Calculated properties

Crystal & Space group & Case & Theory & Result \\
\hline
orthorhombic AlNb$_{5}$ & Cmmm, no. 65 & P = 7.5 GPa & HISS & electronic DOS in a window of about ±0.2 eV centered on the Fermi energy 0.702 states/eV per atom \\
orthorhombic CoPtW & Imm2, no. 44 & under uniaxial strain of +2% in the [010] direction & r²SCAN & electronic DOS in a window of about ±0.2 eV centered on the Fermi energy 0.722 states/eV per atom; average v$_{F}$ 4.373 10⁵ m/s; E$_{strain}$ 3.505 meV atom⁻¹; uniaxial normal stress (compression negative) 4.190 GPa \\
cubic V$_{4}$WZr & F-43m, no. 216 & - & WC & electronic DOS in a window of about ±0.2 eV centered on the Fermi energy 1.503 states/eV per atom \\
tetragonal Ag$_{2}$Cu$_{3}$Zn & P4/mmm, no. 123 & - & GGA-PBEsol & electronic DOS in a window of about ±0.2 eV centered on the Fermi energy 0.293 states/eV per atom; G$_{Hill}$ 35.25 GPa; E$_{VRH}$ 97.46 GPa; second-order elastic constant C$_{11}$ 198.2 GPa; second-order elastic constant C$_{12}$ 89.83 GPa; second-order elastic constant C$_{13}$ 132.1 GPa \\